First-principles data

At the HSE06 level, triclinic Al$_{2}$Ga$_{4}$AsP$_{5}$ (space group P1) shows a median optical transition energy of 5.345 eV.

According to r2SCAN, monoclinic Au$_{2}$CuAgS$_{8}$ (space group P2) has a median optical transition energy of 1.751 eV and a ΔH$_{mix}$ relative to AuAgS$_{4}$ (P2/c) and AuCuS$_{4}$ (P2/c) of 14.99 meV atom⁻¹.

At the r2SCAN level, orthorhombic YGa$_{2}$AlN$_{4}$ (space group Pmm2) shows a median optical transition energy of 6.876 eV.

At the PBEsol level, triclinic YCuMoWO$_{8}$ (space group P1) shows a median optical transition energy of 5.077 eV and a ΔH$_{mix}$ relative to YCuW$_{2}$O$_{8}$ (P$\bar{1}$) and YCuMo$_{2}$O$_{8}$ (P$\bar{1}$) of -2.425 meV atom⁻¹.

According to HSE06, orthorhombic lithium metathiogermanate (space group Imm2) has a median optical transition energy of 7.434 eV.

According to r2SCAN, tetragonal Cs$_{2}$LiAgCl$_{4}$ (space group P4mm) has a median optical transition energy of 10.39 eV.

According to HSE06, cubic SiC$_{2}$N$_{4}$ (space group Pn$\bar{3}$m) has a median optical transition energy of 7.928 eV.

At the PBEsol level, tetragonal zinc germanate (space group I$\bar{4}$2d) shows a median optical transition energy of 8.819 eV.